First-principles data

We ran GGA-PBEsol on Cu3Pd3Sn2 in R3m and found that its enthalpy of formation is -0.26 eV atom⁻¹.
When Pb3Si5 in Amm2 is calculated with LDA, the enthalpy of formation is 0.30 eV atom⁻¹.
We ran MACE-MPA-0+D3(BJ) (machine-learned potential) on HfO4Sn in P-4m2 and found that its enthalpy of formation is -2.76 eV atom⁻¹.
When Ag3PS3 in R3c is calculated with AM05 (remark: doubtful: it includes the strain energy of another functional's geometry), the enthalpy of formation is -0.05 eV atom⁻¹.
We ran MACE-MPA-0 (machine-learned potential) on LaNaO6Zr2 in Imm2 and found that its enthalpy of formation is -3.29 eV atom⁻¹.
We ran r2SCAN+D3(BJ)-ATM on ReS3SeSn in P3m1 (remark: doubtful: it includes the strain energy of another functional's geometry) and found that its enthalpy of formation is -0.23 eV atom⁻¹.
When O6SnTi2 in C2 is calculated with WC, the enthalpy of formation is -2.51 eV atom⁻¹.
When Al2LuO6Sc in P2_1/c is calculated with GGA-PBEsol, the enthalpy of formation is -3.12 eV atom⁻¹.
When L10 NiPd is calculated with PET-OMat-S (machine-learned potential), the enthalpy of formation is 0.02 eV atom⁻¹.
When rhombohedral AlBiO3 in R3c is calculated with LDA (remark: doubtful: it includes the strain energy of another functional's geometry), the enthalpy of formation is -2.51 eV atom⁻¹.
When Al10NbTi in R-3 is calculated with TPSS (remark: doubtful: it includes the strain energy of another functional's geometry), the enthalpy of formation is -0.23 eV atom⁻¹.
When BaTaTe3 in P6_3/mmc is calculated with GGA-PBEsol, the enthalpy of formation is -0.81 eV atom⁻¹.